Simulation summary

We ran rev-vdW-DF2 on a neutral Cr monovacancy (site 2 of 2) in CrCl3 (space group No. 153) (24-site supercell, μ_Cl at the Cl-rich limit) and found that its defect formation energy is 0.6 eV.

When NiPd (space group No. 166) is calculated with GGA-PBE, the net spin moment is 0.5 μB per atom.

When a neutral Cl monovacancy in LiCl (space group No. 71) (biaxially strained by -2% in the (110) plane, cell of 32 atoms) is calculated with r²SCAN, the net magnetic moment of the simulation cell (spin only) is 1 μB and the largest local spin magnetic moment μ_spin is 0.009 μB.

When Ti4AuZn (space group No. 12) is calculated with PET-OMat-S (machine-learned potential), the enthalpy of formation is -0.3 eV/atom.